Relaxed structures from a DFT study of P on Si's site next to interstitial H in HfSiO4 (I41/amd)

They can include metastable forms, forms that only their symmetry keeps from distorting, and reference structures, such as a clean host or a free molecule. Many lattices were held, and may come from another functional. Learned potentials proposed many of the starting structures, and made any amorphous part.

A supercell with the defect (1 H, 30 Hf, 120 O, 1 P and 29 Si atoms, charge -1, net moment 1 μB), relaxed in HSE06:
181
Lattice="9.8718 3.2906 8.9562 3.2906 -9.8718 -8.9562 -3.2906 9.8718 -8.9562" pbc="T T T"
O 0.002 0.43 -16.753
Si 0.001 1.643 -15.672
O 1.254 -1.646 -15.255
O 1.214 1.64 -14.59
Hf 3.296 1.643 -14.176
O 3.307 -0.433 -13.765
O -0.012 3.723 -13.103
Si 3.293 -1.637 -12.672
Hf -0.005 1.647 -12.69
O 2.074 -4.933 -12.278
O 2.073 1.647 -12.273
O 4.5 1.641 -12.277
O 2.052 -1.646 -11.623
O 4.445 -1.579 -11.535
Si 3.277 -4.944 -11.185
Si 3.289 1.651 -11.192
Hf -0.023 4.941 -11.197
O -0.01 0.437 -10.787
O 6.576 0.426 -10.789
O 6.594 2.849 -10.784
O -0.007 2.863 -10.787
O 3.277 -6.154 -10.103
O 3.29 -3.722 -10.113
O 3.273 0.449 -10.098
O 3.292 2.867 -10.115
Hf 3.284 -8.231 -9.7
Hf 3.284 -1.631 -9.695
Si 6.589 1.641 -9.707
Si -0.002 1.65 -9.705
Hf 3.285 4.949 -9.7
O 1.208 -1.619 -9.31
O 5.356 -1.642 -9.267
O -1.221 4.946 -9.293
O 1.202 4.938 -9.295
O 5.371 4.915 -9.309
O 5.364 -4.956 -8.601
O 5.374 1.644 -8.62
O 7.803 1.63 -8.622
O 1.211 1.656 -8.622
O -1.197 8.227 -8.612
Hf 3.289 -4.933 -8.2
Si 6.582 -1.647 -8.205
Hf 3.292 1.666 -8.206
Si -0.005 4.944 -8.209
Si 6.574 4.936 -8.219
O 3.291 -7.013 -7.792
O 3.282 -2.853 -7.794
O 3.284 -0.421 -7.789
O 3.274 3.734 -7.796
O 3.319 6.137 -7.85
O 6.581 -2.864 -7.123
O 6.581 -0.435 -7.119
O -0.008 3.728 -7.129
O 6.602 3.72 -7.139
O 0.013 6.154 -7.119
O 6.535 6.153 -7.14
Hf 6.581 -4.941 -6.706
Si 3.288 -1.638 -6.713
Hf 6.594 1.646 -6.721
Hf -0.001 1.652 -6.717
Si 3.304 4.961 -6.709
Hf 0.093 8.223 -6.672
O 2.077 -4.927 -6.314
O 4.502 -4.93 -6.294
O 2.078 1.649 -6.303
O 8.683 1.645 -6.314
O 4.51 1.651 -6.298
O 2.221 8.199 -6.229
H 3.869 6.743 -5.839
O 2.08 -1.633 -5.627
O 4.505 -1.648 -5.636
O 8.662 -1.65 -5.641
O 4.516 4.787 -5.625
O 2.078 4.938 -5.633
O 8.655 4.938 -5.639
Si 3.279 -4.93 -5.223
Hf 6.583 -1.646 -5.226
Si 3.292 1.65 -5.22
Si 9.899 1.644 -5.232
Hf 0.012 4.935 -5.217
Hf 6.572 4.934 -5.233
P 3.563 7.97 -5.232
O 6.558 7.018 -4.852
O 6.573 -6.151 -4.811
O 6.577 -3.723 -4.81
O 0.002 0.428 -4.814
O 6.589 0.433 -4.816
O -0.003 2.854 -4.814
O 6.599 2.859 -4.817
O 0.026 7.012 -4.789
O 9.873 -3.739 -4.152
O 9.873 0.429 -4.154
O 3.258 9.363 -4.164
O 3.279 -3.718 -4.138
O 3.295 0.427 -4.143
O 3.264 2.845 -4.121
O 9.874 2.86 -4.15
O 2.967 7.01 -3.96
Si 6.525 8.224 -3.753
Si 6.57 -4.937 -3.728
Hf 9.875 -1.656 -3.745
Hf 3.294 -1.642 -3.725
Si -0.001 1.64 -3.732
Si 6.585 1.647 -3.737
Hf 3.261 4.943 -3.701
O 1.221 -1.635 -3.313
O 5.373 -1.638 -3.33
O 7.8 -1.644 -3.329
O 1.196 4.884 -3.307
O 7.786 4.945 -3.325
O 5.355 4.968 -3.317
O 5.351 -4.938 -2.656
O 7.789 -4.938 -2.658
O 7.795 1.649 -2.655
O 5.365 1.653 -2.662
O 7.765 8.216 -2.674
O 1.209 1.637 -2.645
O 5.351 8.211 -2.627
Hf 9.868 -4.967 -2.255
Hf 3.245 8.222 -2.254
Si 6.586 -1.643 -2.245
Hf 3.286 1.645 -2.239
Hf 9.868 1.643 -2.248
Si 6.573 4.949 -2.242
O 9.899 -2.873 -1.856
O 3.308 -2.854 -1.814
O 3.315 -0.432 -1.812
O 9.889 -0.436 -1.846
O 3.28 3.716 -1.816
O 3.297 6.14 -1.775
O 6.578 -2.859 -1.181
O 6.584 -0.42 -1.177
O 6.573 3.73 -1.167
O 6.582 6.151 -1.15
O 6.59 10.304 -1.159
Si 9.895 -1.66 -0.779
Hf 6.568 1.658 -0.754
Hf 6.564 8.227 -0.757
Si 3.311 -1.644 -0.724
Si 3.29 4.921 -0.723
O 11.088 -4.929 -0.333
O 2.068 1.633 -0.324
O 8.653 1.642 -0.333
O 4.487 1.672 -0.349
O 4.509 8.231 -0.313
O 8.673 -1.668 0.274
O 11.094 -1.648 0.32
O 8.657 4.942 0.332
O 4.521 -1.64 0.374
O 4.504 4.913 0.356
Si 3.288 1.639 0.75
Si 9.876 1.665 0.735
Hf 6.607 11.513 0.749
Hf 6.615 -1.598 0.759
Hf 6.582 4.94 0.75
O 6.486 0.493 1.085
O 6.589 2.882 1.163
O 6.585 7.011 1.161
O 6.591 9.442 1.161
O 3.312 0.425 1.832
O 9.939 0.456 1.81
O 3.283 2.85 1.835
O 9.867 2.875 1.819
Hf 9.855 -1.612 2.203
Si 6.57 1.646 2.224
Si 6.588 8.226 2.236
O 7.82 -1.226 2.458
O 5.366 4.929 2.657
O 7.796 4.932 2.651
O 5.365 1.645 3.315
O 7.797 1.629 3.291
O 7.801 8.225 3.319
Hf 9.871 1.639 3.724
Si 6.583 4.909 3.734
O 9.885 -0.421 4.139
O 6.583 3.693 4.808
Hf 6.583 1.545 5.196
O 8.663 1.627 5.625
O 8.658 4.929 6.304
Si 9.871 1.643 6.714
O 9.868 2.856 7.797
